Computed values

GGA-PBEsol predicts that a neutral In vacancy defect (Vac_In) (site 1 of 2) in rhombohedral yttrium indium telluride YIn₃Te₄ (space group R3̄m) (32-atom supercell, referenced to the pure elements) has a defect formation energy of 0.79 eV.

HSE gives a neutral Ag vacancy defect (Vac_Ag) (site 1 of 2) in tetragonal intermetallic MgAg₆Al (space group P4/mmm) (32-atom supercell, referenced to the pure elements) (remark: doubtful: it includes the strain energy of another functional's geometry) a defect formation energy of 0.82 eV.

PET-OMAD-S (machine-learned potential) predicts that a neutral Ru vacancy defect (Vac_Ru) (next to 2 Rh and 10 Ru) in rhombohedral intermetallic Ru₅Rh (space group R32) (Ru-rich environment, 24 atoms per supercell) has a defect formation energy of 2.66 eV.

HSE gives a neutral Ag vacancy defect (Vac_Ag) (site 1 of 2) in triclinic BaAg₂GeSSe₃ (space group P1) (32-atom supercell, referenced to the pure elements) (remark: doubtful: it includes the strain energy of another functional's geometry) a defect formation energy of 0.81 eV.

HSE gives neutral interstitial Ag (Agᵢ) in monoclinic rubidium silver indium chloride RbAgInCl₆ (space group C2) (27-atom supercell, referenced to the pure elements) (remark: doubtful: it includes the strain energy of another functional's geometry) a defect formation energy of -1.37 eV.

r²SCAN+SOC predicts that a neutral He interstitial in Ti6NbBi (space group Amm2) (32-atom cell, from the pure elements) (remark: doubtful: it includes the strain energy of another functional's geometry) has a defect formation energy of 2.36 eV.

PET-OMAD-S (machine-learned potential) predicts that a neutral Ag-on-Al antisite defect (Ag_Al) (site 1 of 2) in hexagonal intermetallic Ag₂Al (space group P6̄2m) (Al-rich environment, 27 atoms per supercell) has a defect formation energy of 0.50 eV.

GGA-PBEsol predicts that a neutral Al-on-In antisite (site 2 of 2) in In3Ga3Al2P8 (space group Pmm2) (64-atom cell, from the pure elements) has a defect formation energy of -0.85 eV.

PET-MAD-S 1.6 (machine-learned potential) predicts that a neutral Mg-on-Al antisite (12-fold site) in SrMg7Al5 (space group Cm) (26-atom cell, from the pure elements) has a defect formation energy of 0.03 eV.

SevenNet-l3i5 (machine-learned potential) gives a neutral Y vacancy defect (Vac_Y) in tetragonal yttrium scandium indium nitride YScIn₂N₄ (space group I4/mmm) (32-atom supercell, referenced to the pure elements) a defect formation energy of 7.44 eV.

PET-OMat-S (machine-learned potential) predicts that a neutral Pd vacancy defect (Vac_Pd) (site 1 of 4) in tetragonal zirconium palladium antimonide ZrPd₉Sb₂ (space group P4/mmm) (24-atom supercell, referenced to the pure elements) has a defect formation energy of 2.07 eV.

vdW-DF2 predicts that a neutral Al vacancy defect (Vac_Al) in hexagonal intermetallic YAu₂Al₃ (space group P6/mmm) (54-atom supercell, referenced to the pure elements) (remark: doubtful: it includes the strain energy of another functional's geometry) has a defect formation energy of -0.24 eV.

DFT-LDA predicts that a neutral H interstitial defect (Hᵢ) in monoclinic ordered Sc₀.₈₇₅Ga₀.₁₂₅N (space group C2/m) (32-atom supercell, referenced to the pure elements) (remark: doubtful: it includes the strain energy of another functional's geometry) has a defect formation energy of 0.14 eV.

BLYP gives a neutral Ge vacancy defect (Vac_Ge) in tetragonal manganese copper germanide Mn₂CuGe (space group P4/mmm) (32-atom supercell, referenced to the pure elements) (remark: doubtful: it includes the strain energy of another functional's geometry) a defect formation energy of 1.68 eV.

r²SCAN predicts that a neutral Cu-on-La antisite defect (Cu_La) (12-fold site) in orthorhombic intermetallic La₃PdCu₃ (space group Imm2) (35-atom supercell, referenced to the pure elements) has a defect formation energy of 3.02 eV.

HSE gives a neutral Ir-on-Te antisite defect (Ir_Te) in trigonal zirconium iridium telluride Zr₆IrTe₂ (space group P31m) (27-atom supercell, referenced to the pure elements) (remark: doubtful: it includes the strain energy of another functional's geometry) a defect formation energy of 1.14 eV.

r²SCAN predicts that a neutral Tl-on-S antisite defect (Tl_S) in monoclinic rubidium thallium sulfide RbTlS (space group C2/m) (36-atom supercell, referenced to the pure elements) has a defect formation energy of 3.41 eV.

GGA-PBEsol predicts that a neutral F vacancy defect (Vac_F) in hexagonal BiSF (space group P6₃mc) (24-atom supercell, referenced to the pure elements) (remark: doubtful) has a defect formation energy of 4.02 eV.

HSE predicts that a neutral In vacancy defect (Vac_In) (next to 5 In and 6 Pd) in monoclinic intermetallic PdIn (space group C2/m) (In-rich environment, 30 atoms per supercell) (remark: doubtful: it includes the strain energy of another functional's geometry) has a defect formation energy of 2.15 eV.

PET-OMAD-S (machine-learned potential) gives a neutral Ti-on-Al antisite defect (Ti_Al) (next to 3 Al, 1 Cu and 8 Ti) in triclinic intermetallic Ti₅Cu₂Al₃ (space group P1̄) (30-atom supercell, referenced to the pure elements) a defect formation energy of 0.91 eV.

GGA-PBEsol predicts that a neutral B interstitial defect (Bᵢ) in orthorhombic intermetallic Au₅Ag (space group Amm2) (Ag-rich environment, 36 atoms per supercell) (remark: doubtful) has a defect formation energy of 1.22 eV.

r²SCAN gives a neutral Ir vacancy in Sr2IrAuIn4 (space group Amm2) (32-atom cell, from the pure elements) a defect formation energy of 1.03 eV.

MS-B86bl gives a neutral Ni vacancy (next to 8 Ni and 4 Zn) in RuNi6Zn (space group P4/mmm) (32-atom cell, from the pure elements) (remark: doubtful: it includes the strain energy of another functional's geometry) a defect formation energy of 1.29 eV.

r²SCAN+rVV10 predicts that a neutral Te vacancy defect (Va_Te) (site 5 of 7) in monoclinic WV₃SeTe₇ (space group Cm) (36-atom supercell, referenced to the pure elements) has a defect formation energy of 0.54 eV.

r²SCAN+D3(BJ) predicts that a neutral In vacancy (site 2 of 4) in In4Ga3P6As (space group Imm2) (28-atom cell, from the pure elements) has a defect formation energy of 4.67 eV.

HSE gives a neutral Ga-on-Sb antisite defect (Ga_Sb) in triclinic In₃Ga₂P₄Sb (space group P1) (40-atom supercell, referenced to the pure elements) (remark: doubtful: it includes the strain energy of another functional's geometry) a defect formation energy of 1.90 eV.

GGA-PBEsol predicts that a neutral Ti-on-Nb antisite defect (Ti_Nb) (site 2 of 3) in monoclinic intermetallic Ti₄Nb₃ (space group P2₁/m) (Nb-rich environment, 28 atoms per supercell) has a defect formation energy of -0.05 eV.

HSE predicts that a neutral Nb-on-W antisite defect (Nb_W) in orthorhombic intermetallic TiNbW₂Al₁₂ (space group Pmmm) (32-atom supercell, referenced to the pure elements) (remark: doubtful: it includes the strain energy of another functional's geometry) has a defect formation energy of -1.62 eV.

PET-MAD-S 1.6 (machine-learned potential) predicts that a neutral Cu vacancy defect (Vac_Cu) in rhombohedral intermetallic AuCu₂Sn₃ (space group R3̄c) (24-atom supercell, referenced to the pure elements) has a defect formation energy of 0.42 eV.

SOGGA predicts that a neutral Sb vacancy (site 4 of 5) in In2Al6As3Sb5 (space group R3m) (48-atom cell, from the pure elements) (remark: doubtful: it includes the strain energy of another functional's geometry) has a defect formation energy of 3.12 eV.

DFT-LDA gives a neutral vanadium-on-Co antisite defect in hexagonal vanadium cobalt silicide VCoSi (space group P6̄2m) (27-atom supercell, referenced to the pure elements) (remark: doubtful: it includes the strain energy of another functional's geometry) a defect formation energy of 0.37 eV.

HSE predicts that a neutral Ti-on-Ni antisite defect (Ti_Ni) in tetragonal titanium nickel germanide TiNiGe (space group P4/nmm) (24-atom supercell, referenced to the pure elements) (remark: doubtful: it includes the strain energy of another functional's geometry) has a defect formation energy of 0.81 eV.